Calculated properties

We ran r²SCAN on an O atom (bonded to 3 In and 1 Zn; 2.74 Å from the defect) at interstitial H (charge -1; as a hydroxyl; nearest metals Zn at 2.6 Å, In at 2.6 Å, In at 2.7 Å, In at 2.8 Å and In at 2.8 Å) in amorphous In-Zn oxide (In:Zn = 5:1) (remark: not checked against measurements; a learned potential made the glass; it may ionize in a larger cell; metals trap two of the electrons, and in HSE06 such forms are almost never as stable as charge +1; includes a lasting rearrangement of the glass; without the cell's charged background, about 0.2 eV higher per unit of positive charge; with the core hole its sign may differ) and found that its O 1s XPS binding energy shift (initial-state approximation) referenced to the mean of all O sites in the defect-free film is 0.48 eV and its initial-state O 1s core-level binding energy shift relative to the same atom in the defect-free structure is -0.10 eV.